Simulation summary

MACE-MPA-0 (machine-learned potential) gives the (100) surface of GaAl2As3 (I-4m2) (8.1 Å film) a surface energy σ of 0.62 J m⁻².

When ZnSe (F-43m) is measured, the surface energy is 0.6 J/m² ((110) face, fracture energy, fracture experiments). PBEsol predicts that the (10-10) facet of wurtzite ZnSe (6.9 Å thick film) has a surface energy σ of 0.36 J m⁻².

TPSS gives the (100) facet of tetragonal Pb2SSe (P4/nmm) (6.4 Å thick film) (remark: doubtful: it includes the strain energy of another functional's geometry) a surface energy σ of 0.44 J m⁻².

SevenNet-0 (machine-learned potential) gives the (100) facet of tetragonal Ga5P4Sb (I-4m2) (5.9 Å thick film) a surface energy σ of 0.61 J m⁻².

MEAM (force field) predicts that the (001) facet of MoPt2-type VPt2 (16.9 Å thick film) has a surface energy σ of 2.91 J m⁻².

WC gives the (100) facet of orthorhombic MgZn2O3 (Cmc2_1) (9.7 Å thick film) (remark: doubtful: it includes the strain energy of another functional's geometry) a surface energy σ of 1.29 J m⁻².

PBE predicts that the (110) facet of monoclinic BaMg2N2 (P2/m) (10.7 Å thick film) has a surface energy σ of -0.23 J m⁻².

PBE gives the (11-20) facet of rhombohedral Pb3CdTe4 (R-3m) (4.5 Å thick film) (remark: doubtful: it includes the strain energy of another functional's geometry) a surface energy σ of 0.12 J m⁻².

SevenNet-l3i5 (machine-learned potential) gives the (010) facet of orthorhombic PtNiSi2 (Pmc2_1) (11.5 Å thick film) a surface energy σ of 1.82 J m⁻².

EAM (force field) predicts that the (100) facet of monoclinic W2Mo (C2/m) (4.8 Å thick film) has a surface energy σ of 2.68 J m⁻².

PBEsol predicts that the (100) surface of InAl2P2As (Imm2) (4.0 Å film) has a surface energy σ of 0.67 J m⁻².

Experimentally, SiO2 (quartz, P3121) has a mean surface energy of 0.78 J/m² (powder). PW91 gives the (0001) surface of α-quartz SiO2 (P3121) (10.9 Å film) (remark: doubtful: it includes the strain energy of another functional's geometry) a surface energy σ of 2.30 J m⁻².

LDA gives the (10-10) facet of trigonal Li5In4 (P-3m1) (8.2 Å thick film) (remark: doubtful: it includes the strain energy of another functional's geometry) a surface energy σ of 0.78 J m⁻².

r2SCAN+D3(BJ) gives the (110) surface of AlN (F-43m) (4.7 Å film) (remark: doubtful: it includes the strain energy of another functional's geometry) a surface energy σ of 2.78 J m⁻².

optB86b-vdW gives the (100) facet of monoclinic Zr6CN5 (C2/m) (4.9 Å thick film) (remark: doubtful: it includes the strain energy of another functional's geometry) a surface energy σ of 3.00 J m⁻².

PBE predicts that the (110) facet of C11b WSi2 (6.9 Å thick film) has a surface energy σ of 2.26 J m⁻².

PET-OMAD-S (machine-learned potential) gives the (001) facet of orthorhombic NbIrGe (Pnma) (7.5 Å thick film) a surface energy σ of 2.44 J m⁻².

AM05 gives the (110) surface of NiRu (P4/mmm) (10.9 Å film) a surface energy σ of 3.12 J m⁻².

PBEsol gives the (010) facet of orthorhombic Ta3WMo2 (Amm2) (8.0 Å thick film) a surface energy σ of 3.55 J m⁻².

PBEsol gives the (100) surface of Nb2W3Mo2 (C2/m) (9.9 Å film) (remark: doubtful: it includes the strain energy of another functional's geometry) a surface energy σ of 3.38 J m⁻².

PET-OMAD-S (machine-learned potential) gives the (100) facet of tetragonal KLiZnS2 (I-4m2) (5.9 Å thick film) a surface energy σ of 0.70 J m⁻².

PBE gives the (100) facet of tetragonal NiCuAl (I4mm) (7.3 Å thick film) (remark: doubtful: it includes the strain energy of another functional's geometry) a surface energy σ of 1.82 J m⁻².

SevenNet-0 (machine-learned potential) gives the (100) facet of tetragonal KLaHf2O6 (I-42m) (11.4 Å thick film) a surface energy σ of 1.02 J m⁻².

PBE predicts that the (11-20) facet of rhombohedral SrZrO2 (R3m) (7.3 Å thick film) (remark: doubtful: it includes the strain energy of another functional's geometry) has a surface energy σ of 0.51 J m⁻².